Simulation summary

| compound | space group | functional | volume [Å³ per atom] |
|---|---|---|---|
| Ba2AuSb | Fm-3m | PBEsol | 33.3 |